DFT results

[r2SCAN+rVV10 with HSE06 band edges] P42/nmc HgI2(001) on Pnma NdBO3(101) (remark: 4f levels left out): Ev(film) - Ev(substrate) = 0.413 eV, Ec(film) - Ec(substrate) = -4.24 eV
[r2SCAN+rVV10 with HSE06 band edges] Pnma Sr2Si(100) on P42/mnm MgSb2O6(101): Ev(film) - Ev(substrate) = 3.24 eV, Ec(film) - Ec(substrate) = 0.761 eV
[r2SCAN+rVV10 with HSE06 band edges] cubic ZnSe(110)/monoclinic Sb2AsS2(20-1) interface: Ev(film) - Ev(substrate) = -1.83 eV, Ec(film) - Ec(substrate) = -0.0958 eV
[r2SCAN+rVV10 with HSE06 band edges] Cmcm InBr(010) on P-4m2 InGaAs2(100) [zincblende (110)]: Ev(film) - Ev(substrate) = -0.0568 eV, Ec(film) - Ec(substrate) = 0.690 eV